DFT results

With RPBE-D3//r2SCAN+rVV10, we obtain for PH₃ adsorbed on the clean Cu₂O(111) surface (molecular adsorption, coverage 0.81 nm⁻²) (remark: not checked against measurements; distant slab atoms move, so it may depend on the cell's size; the surface is metastable, as it has a lower form) an energy of adsorption, negative when adsorption is favorable of -1.58 eV. With RPA@PBEsol//r2SCAN+rVV10, we obtain for SiCl₄ on the clean rutile TiO₂(110) surface (molecular adsorption, coverage 0.87 nm⁻²) (remark: not checked against measurements; depends on the slab's thickness; at best metastable, as a reacted form is lower in r2SCAN+rVV10) an energy of adsorption, negative when adsorption is favorable of -0.58 eV. With r2SCAN+rVV10, we obtain for CF₄ on the (101) surface of α-cristobalite SiO₂ carrying 4.9 Si–CH₃ groups per nm² (molecular adsorption, coverage 0.61 nm⁻²) (remark: not checked against measurements) an energy of adsorption, negative when adsorption is favorable of -0.20 eV. Calculations on BuOH adsorbed on hydroxylated α-Al2O3(0001), with 15.3 bridging OH per nm² (coverage 0.73 per nm², intact) with rev-vdW-DF2//r2SCAN+rVV10 (remark: not checked against measurements) yield an energy of adsorption, negative when adsorption is favorable of -0.88 eV. Calculations on TiI₄ adsorbed on the hydroxylated monoclinic ZrO₂ (1̄11) surface (4.5 bridging OH/nm²) (molecular adsorption, coverage 0.75 nm⁻²) with ωB97M-V//r2SCAN+rVV10 (remark: not checked against measurements; a bond of the surface opens) yield an energy of adsorption, negative when adsorption is favorable of -3.00 eV. Calculations on HF on GaN(0001) with 75% of top Ga sites capped by OH and 25% by H₂O (molecular adsorption, coverage 0.95 nm⁻²) with RPA+rSE@PBEsol//r2SCAN+rVV10 (remark: not checked against measurements; the slab has an unscreened polarization field; the surface is metastable, as it has a lower form) yield an energy of adsorption, negative when adsorption is favorable of -0.85 eV. Calculations on CH3CHNCH3 adsorbed on Al-terminated RuAl(100) with RPBE//rev-vdW-DF2 (remark: the same calculation in rev-vdW-DF2 missed its lab check) yield an E_ad (negative = bound) of -0.52 eV and a formation energy relative to CH₄(g), NH₃(g) and H₂(g) of 3.29 eV. With rev-vdW-DF2, we obtain for atomic F adsorbed on Ir(211) precovered with 14.6 F per nm² (1.09 nm² cell) (remark: this method missed its lab check on clean surfaces; the layer rearranges into a higher form than its reference, and a lower one may exist; the layer has a lower arrangement that the search missed) an E_ad (negative = bound) of -2.83 eV and a ΔΔE_ads vs. clean surface (positive = weaker binding) of 1.42 eV. Calculations on adsorbed H₂ on clean CoSi₂(111) with a Si–Co–Si triple layer as the outermost layer (molecular adsorption, coverage 0.91 nm⁻²) with vdW-DF2 (remark: not checked against measurements; at best metastable, as a reacted form is lower in r2SCAN+rVV10) yield an energy of adsorption, negative when adsorption is favorable of -0.06 eV. Calculations on adsorbed CO₂ on a fluorinated monoclinic HfO₂ (1̄11) surface carrying 18.3 F atoms per nm² (molecular adsorption, coverage 0.76 nm⁻²) with rev-vdW-DF2//r2SCAN+rVV10 (remark: not checked against measurements; the surface is metastable, as it has a lower form) yield an energy of adsorption, negative when adsorption is favorable of -0.20 eV. With rev-vdW-DF2, we obtain for SiHCl₃(ads) on (Co,Si)-terminated CoSi(100) with O preadsorbed at 7.7 nm⁻² (cell cross-section 1.17 nm^2) (remark: this method missed its lab check on clean surfaces; the surface itself rearranges; the layer rearranges into a lower form than its reference; an adsorbed state may be short-lived; it may split as it lands; the layer has a lower arrangement that the search missed) an E_ad (negative = bound) of -0.85 eV. Calculations on ZnEt2 adsorbed on a free monolayer of WS2 (molecular adsorption, coverage 0.72 nm⁻²) with ωB97M-V//r2SCAN+rVV10 (remark: not checked against measurements) yield an energy of adsorption, negative when adsorption is favorable of -0.60 eV. With rev-vdW-DF2, we obtain for CH₃CHCH₂ on Si-terminated hexagonal MoSi₂(101̄1) (remark: this method missed its lab check) an E_ad (negative = bound) of -1.40 eV and a formation energy ΔE_f with respect to gaseous CH₄ and H₂ of 1.43 eV. Calculations on an amorphous Si₂N₂O surface (NH₂: 1.7 nm⁻², OH: 3.4 nm⁻², NH: 3.4 nm⁻²) with adsorbed HfCl₄ (molecular adsorption, coverage 0.85 nm⁻²) with HSE06-D3//r2SCAN+rVV10 (remark: not checked against measurements; one small patch, and a learned potential made the glass; the surface is metastable, as it has a lower form) yield an energy of adsorption, negative when adsorption is favorable of -1.91 eV. With r2SCAN+rVV10, we obtain for SiH2(NHtBu)2 adsorbed on hydroxylated hexagonal La2O3(0001), with 10.0 OH per nm² (coverage 0.83 per nm², intact) (remark: not checked against measurements; one of several forms of this termination; the surface is metastable, as it has a lower form; a bond of the surface opens) an energy of adsorption, negative when adsorption is favorable of -1.25 eV. With ωB97M-V//r2SCAN+rVV10, we obtain for RuCp2 adsorbed on bare β-Si3N4(0001) (coverage 0.67 per nm², intact) (remark: not checked against measurements; partly dissociated, with a bond stretched by over 18%; the surface is metastable, as it has a lower form) an energy of adsorption, negative when adsorption is favorable of -2.46 eV. Calculations on TiCl4 adsorbed on a free monolayer of MoS2 (coverage 0.72 per nm², intact) with r2SCAN+rVV10 (remark: not checked against measurements) yield an energy of adsorption, negative when adsorption is favorable of -0.41 eV. Calculations on H₂O on Si(111) whose top Si atoms each carry one F (molecular adsorption, coverage 0.87 nm⁻²) with HSE06-D3//r2SCAN+rVV10 (remark: not checked against measurements; an idealized termination) yield an energy of adsorption, negative when adsorption is favorable of -0.18 eV. Calculations on SiH4 adsorbed on bare AlN(10-10) (coverage 1.08 per nm², intact) with RPBE-D3//r2SCAN+rVV10 (remark: not checked against measurements; at best metastable, as a reacted form is lower in r2SCAN+rVV10) yield an energy of adsorption, negative when adsorption is favorable of -0.54 eV. Calculations on tricarbonyl(2,3-dimethylbutadiene)ruthenium adsorbed on Si0.5Ge0.5(100)-(2×1), with one H on each dimer atom (coverage 0.82 per nm², intact) with RPBE-D3//r2SCAN+rVV10 (remark: not checked against measurements; one random arrangement of the alloy) yield an energy of adsorption, negative when adsorption is favorable of -0.53 eV. Calculations on AlMeCl2 adsorbed on bare Rh(111) (molecular adsorption, coverage 1.01 nm⁻²) with rev-vdW-DF2 (remark: the same calculation in r2SCAN+rVV10 missed its lab check; counts from the monomer, though the vapour can be largely dimers) yield an energy of adsorption, negative when adsorption is favorable of -2.02 eV. Calculations on CH3C(O)CHCO adsorbed on Cu(111) with rev-vdW-DF2 (remark: this method missed its lab check) yield an E_ad (negative = bound) of -0.96 eV and a formation energy relative to CH₄(g), H₂O(g) and H₂(g) of 5.36 eV. Calculations on Si2H6 adsorbed on Ni/Si-terminated NiSi(111) precovered with 1.9 (Cp) per nm² (1.54 nm² cell) with r2SCAN+rVV10//rev-vdW-DF2 (remark: the same calculation in rev-vdW-DF2 missed its lab check on clean surfaces) yield an E_ad (negative = bound) of -0.47 eV. Calculations on MoH2Cp2 adsorbed on Mo(110) precovered with 1.1 (Cp) per nm² (cell cross-section 1.75 nm^2) with RPBE//rev-vdW-DF2 (remark: the same calculation in rev-vdW-DF2 missed its lab check on clean surfaces; it may split as it lands) yield an E_ad (negative = bound) of -1.82 eV.